formula & symmetry & case & functional & work function Φ [eV] \\
\hline
Ta2S3 & P21/m & (20-1) surface, ending in half a plane of Ta over half a plane of S, S and 2 S & r2SCAN & 3.96 \\
WNiP$_{2}$ & P6$_{3}$/mmc & (0001) facet, terminated by half a plane of Ni, with P beneath & r2SCAN & 4.54 \\
Zr$_{2}$NiPdCu$_{2}$In$_{2}$ & P$\bar{4}$m2 & (100) facet, ZrNiCuIn-terminated, with ZrPdCuIn beneath & r2SCAN & 4.04 \\
SrHgPb & P63mc & (10-12) surface, ending in Pb over Hg and 2 Sr & r2SCAN & 3.64 \\
Ta3B4 & Immm & (001) surface, ending in Ta over B & r2SCAN & 4.13 \\
NiGaCr$_{4}$Se$_{8}$ & F$\bar{4}$3m & (111) facet, terminated by half a plane of Cr, with Ga beneath & r2SCAN & 4.87 \\
Au$_{2}$In & I4/mmm & (101) facet, terminated by half a plane of In, with Au beneath & r2SCAN & 4.77 \\
DyCuPb & P6$_{3}$mc & (10$\bar{1}$2) facet, Pb-terminated, with Dy$_{2}$Cu beneath & r2SCAN & 4.02 \\
Ni7Ge4 & Imm2 & (141) surface, ending in NiGe over NiGe and 4 Ni & r2SCAN & 4.87 \\
Mn$_{3}$GaN & Pm$\bar{3}$m & (110) facet, terminated by 2 Mn, with MnGaN beneath & r2SCAN & 3.63 \\
PrCuSb2 & P4/nmm & (001) surface, ending in Pr over Sb & r2SCAN & 2.21 \\
Ru$_{3}$Al$_{2}$B$_{2}$ & Cmmm & (110) facet, Al-terminated, with B beneath & r2SCAN & 4.55 \\
CaBe2Ge2-type LaPt$_{2}$Ge$_{2}$ & - & (101) facet, PtGe-terminated, with PtGe and PtGe beneath & r2SCAN & 4.79 \\
Ag$_{4}$InP$_{10}$ & R3m & (0001) facet, Ag-terminated, with 3 P beneath & r2SCAN & 5.52 \\
MoP2 & Cmc21 & (010) surface, ending in P over Mo & r2SCAN & 4.89 \\
Co4Ga3Al & P4/mmm & (110) surface, ending in Co4Ga3Al over Co4Ga3Al & r2SCAN & 4.88 \\